Simulation summary

Crystal, Space group, Case, Theory, Remark, Result
ordered Zr0.5Ti0.5O2, No. 31, biaxially strained by +2% in the (001) plane, GGA-PBE, -, strain-induced change in total energy 4.255 meV per atom; average in-plane stress (tensile positive) 1.736 GPa
GaBBi2, No. 156, biaxially strained by +0.8% in the (0001) plane, GGA-PBE, doubtful, strain-induced change in total energy 0.890 meV per atom
LiPbAlBi2, No. 47, "+3.6% biaxial strain parallel to (001), zero out-of-plane strain", GGA-PBEsol, -, strain-induced change in total energy 11.63 meV per atom; average in-plane stress (tensile positive) 1.523 GPa
C, No. 227, -1% uniaxial strain parallel to [110], Tersoff (force field), -, strain-induced change in total energy 2.184 meV per atom; uniaxial stress (tension positive) -12.43 GPa